crystal; symmetry; system; method; remark; result
Al₆P₃AsSb₂; Pm, #6; neutral Sb monovacancy (site 2 of 2), 24-atom cell; r2SCAN; -; "net spin moment of the cell 1.001 μB; largest spin moment on one atom 0.065 μB"
In₃Ga₃P₅As; P3m1, #156; neutral P monovacancy (site 4 of 5), 36-atom cell; LDA; doubtful: the moment doesn't fit the electron count, so bands are partly filled on this k-mesh; "net spin moment of the cell 0.618 μB; largest spin moment on one atom 0.042 μB"
LaZn₃N₃; P6₃/mmc, #194; Zn-site Ga (4-fold site), 1 in 18; HSE06; doubtful; net spin moment of the cell 1 μB
SrMn₂F₆; P-31m, #162; neutral interstitial Li, 27-atom cell; TM; doubtful: the moment doesn't fit the electron count, so bands are partly filled on this k-mesh; "net spin moment of the cell 30.11 μB; largest spin moment on one atom 4.570 μB"